Simulation summary

splitting of an adsorbed O₂ molecule into 2 O adatoms on O-precovered Rh(211), initial O coverage 7.5 nm⁻², surface cell area 1.07 nm² by harmonic transition-state theory on RPBE//rev-vdW-DF2 (remark: an adsorbed state may be short-lived; the layer rearranges into a higher form than its reference, and a lower one may exist; no saddle, as the path falls straight to the products) -> base-10 logarithm of the forward reaction rate constant in s⁻¹ at 200 °C 8.8, base-10 logarithm of the forward reaction rate constant in s⁻¹ at 300 °C 9.4, base-10 logarithm of the forward reaction rate constant in s⁻¹ at 400 °C 9.9
reaction of adsorbed CH₃CH₂OH with adsorbed Cl to give adsorbed CH₃CH₂O and adsorbed HCl on Mo(110) pre-covered with 8.0 Cl atoms per nm², surface cell area 1.12 nm² by harmonic transition-state theory on rev-vdW-DF2 (remark: this method missed its lab check on clean surfaces' barriers; the layer rearranges into a higher form than its reference, and a lower one may exist; the barrier may be too high, as the path starts above the reactants' lowest state; may be too fast, as any rise to the separated fragments isn't counted) -> log10(k_f/s⁻¹) at 200 °C, per site at unit coverages -0.5, log10(k_f/s⁻¹) at 300 °C, per site at unit coverages 1.9, log10(k_f/s⁻¹) at 400 °C, per site at unit coverages 3.6
step N₂H₄* → NH₂NH* + H* on DMBD-precovered Ru(101̄5) (1.2 DMBD/nm²), 1.69 nm² cell, dmbd: 2,3-dimethylbutadiene by harmonic transition-state theory on r2SCAN+rVV10//rev-vdW-DF2 (remark: the same calculation in rev-vdW-DF2 missed its lab check on clean surfaces' barriers) -> base-10 logarithm of the forward reaction rate constant in s⁻¹ at 200 °C 8.0, base-10 logarithm of the forward reaction rate constant in s⁻¹ at 300 °C 8.9, base-10 logarithm of the forward reaction rate constant in s⁻¹ at 400 °C 9.6, 300 °C reverse rate constant per site at unit coverages, log10(k/s⁻¹) 2.9
surface reaction CHCHO* + O* ⟶ CHCO* + OH* on the Ir(100) slab by harmonic transition-state theory on RPBE//rev-vdW-DF2 (remark: a much lower path may exist) -> log10(k_f/s⁻¹) at 200 °C, per site at unit coverages 3.3, log10(k_f/s⁻¹) at 300 °C, per site at unit coverages 5.2, log10(k_f/s⁻¹) at 400 °C, per site at unit coverages 6.5, 300 °C reverse rate constant per site at unit coverages, log10(k/s⁻¹) 0.0